First-principles data

Within HSE06 on r²SCAN geometries, ZnO (P63mc) at a doping level of 1.2×10²¹ cm⁻³ (2.78% substitution of Zn by P) (periodic array of neutral dopants, undoped r2SCAN lattice, site symmetry m, no SOC) (remark: this method missed its lab check; another form is close in energy, and other methods may prefer it) is found to have an optical effective mass for E ∥ c (pure host, rigid bands, equal electron count) of 0.435 mₑ and a rigid-band optical mass m*_opt perpendicular to c of the undoped crystal at matched electron density of 0.453 mₑ.
2H-CdSe (P6₃mc) with Br substituting for 2.78% of the Se, 4.9×10²⁰ cm⁻³ (neutral dopant repeated periodically, cell clamped at the dopant-free r2SCAN+rVV10 lattice, SO coupling ignored) was studied in r²SCAN (remark: the same calculation in HSE06 missed its lab check), where its optical effective mass for E ∥ c (pure host, rigid bands, equal electron count) equals 0.311 mₑ and its rigid-band optical mass m*_opt perpendicular to c of the undoped crystal at matched electron density equals 0.345 mₑ.
InAlP2 (P-4m2) doped with silicon to 6.8×10²⁰ cm⁻³ (6.25% of the aluminum sites) (atomically ordered alloy, neutral dopants on a regular lattice, r2SCAN cell of the dopant-free crystal, SOC off) was studied in HSE06 on r²SCAN geometries (remark: this method missed its lab check), where its optical effective mass for E ∥ c (pure host, rigid bands, equal electron count) equals 0.353 mₑ and its rigid-band optical mass m*_opt perpendicular to c of the undoped crystal at matched electron density equals 0.482 mₑ.
Within TASK on r²SCAN geometries, Sb-doped rutile GeO2 (P42/mnm) with 4.17% of the Ge sites substituted (1.5×10²¹ cm⁻³) (periodically doped with neutral impurities, r2SCAN cell parameters from before doping, excluding SOC) (remark: the same calculation in HSE06 missed its lab check) is found to have an optical effective mass for E ∥ c (pure host, rigid bands, equal electron count) of 0.444 mₑ and a rigid-band optical mass m*_opt perpendicular to c of the undoped crystal at matched electron density of 0.533 mₑ.
Within LAK on r²SCAN geometries, InAlP2 (P-4m2) doped with zinc to 6.8×10²⁰ cm⁻³ (6.25% of the aluminum sites) (atomically ordered alloy, neutral dopants on a regular lattice, r2SCAN cell of the dopant-free crystal, SOC off) (remark: the same calculation in HSE06 missed its lab check) is found to have a conductivity effective mass along c for the undoped host with rigid bands at the same hole concentration of 0.775 mₑ and a hole optical effective mass perpendicular to c from the rigid bands of the pristine host at equal carrier density of 0.668 mₑ.
GaN (P63mc) at a doping level of 1.2×10²¹ cm⁻³ (2.78% substitution of N by Cl) (periodically doped with neutral impurities, r2SCAN cell parameters from before doping, excluding SOC) was studied in TASK on r²SCAN geometries (remark: the same calculation in HSE06 missed its lab check), where its optical effective mass for E ∥ c (pure host, rigid bands, equal electron count) equals 0.529 mₑ and its rigid-band optical mass m*_opt perpendicular to c of the undoped crystal at matched electron density equals 0.599 mₑ.
Si3Ge (P-4m2) doped with arsenic to 3.8×10²⁰ cm⁻³ (1.04% of the silicon sites) (chemically ordered alloy, neutral supercell dopants, site coordinated by 2 Si + 2 Ge, host r2SCAN lattice constants, mm2 site symmetry, SOC neglected) was studied in LAK on r²SCAN geometries (remark: the same calculation in HSE06 missed its lab check; another form is close in energy, and other methods may prefer it), where its optical effective mass for E ∥ c (pure host, rigid bands, equal electron count) equals 0.368 mₑ and its rigid-band optical mass m*_opt perpendicular to c of the undoped crystal at matched electron density equals 0.487 mₑ.
heavily S-doped InN (P6₃mc) at a doping level of 8.9×10²⁰ cm⁻³ (2.78% of N replaced) (periodically doped with neutral impurities, r2SCAN cell parameters from before doping, excluding SOC) was studied in LAK on r²SCAN geometries (remark: the same calculation in HSE06 missed its lab check), where its optical effective mass for E ∥ c (pure host, rigid bands, equal electron count) equals 0.391 mₑ and its rigid-band optical mass m*_opt perpendicular to c of the undoped crystal at matched electron density equals 0.425 mₑ.
Zn2SnO4 (P4122) with W on 3.12% of the Zn sites (7.7×10²⁰ cm⁻³) (periodic array of neutral dopants, site beside 6 O, at the undoped r2SCAN lattice, site symmetry 2, no spin-orbit coupling) was studied in TASK on r²SCAN geometries (remark: the same calculation in HSE06 missed its lab check), where its optical effective mass for E ∥ c (pure host, rigid bands, equal electron count) equals 0.421 mₑ and its rigid-band optical mass m*_opt perpendicular to c of the undoped crystal at matched electron density equals 0.414 mₑ.
Within LAK on r²SCAN geometries, Si3Ge (P-4m2) doped with thallium to 7.5×10²⁰ cm⁻³ (2.08% of the silicon sites) (chemically ordered alloy, neutral supercell dopants, site coordinated by 2 Si + 2 Ge, host r2SCAN lattice constants, mm2 site symmetry, SOC neglected) (remark: the same calculation in HSE06 missed its lab check; another form is close in energy, and other methods may prefer it) is found to have a conductivity effective mass along c for the undoped host with rigid bands at the same hole concentration of 0.359 mₑ and a hole optical effective mass perpendicular to c from the rigid bands of the pristine host at equal carrier density of 0.358 mₑ.
γ-InSe (R3m) doped with P on 6.25% of the Se sites (1.1×10²¹ cm⁻³) (no SOC, bulk layered, periodic neutral dopants at the undoped r2SCAN+rVV10 lattice constants, 3m site beside 3 In, lower half of the layer in z) was studied in HSE06 on r²SCAN+rVV10 geometries (remark: this method missed its lab check; another form is close in energy, and other methods may prefer it), where its conductivity effective mass along c for the undoped host with rigid bands at the same hole concentration equals 0.317 mₑ and its hole optical effective mass perpendicular to c from the rigid bands of the pristine host at equal carrier density equals 1.31 mₑ.
Within TASK on r²SCAN geometries, As-substituted InGaZnO4 (R3m, 11.1% of the Zn sublattice, 1.4×10²¹ cm⁻³) (structure with Ga and Zn occupying different layers, periodically repeated neutral dopant, undoped r2SCAN lattice parameters, site symmetry 1, scalar-relativistic) (remark: the same calculation in HSE06 missed its lab check; another form is close in energy, and other methods may prefer it) is found to have an optical effective mass for E ∥ c (pure host, rigid bands, equal electron count) of 0.557 mₑ and a rigid-band optical mass m*_opt perpendicular to c of the undoped crystal at matched electron density of 0.444 mₑ.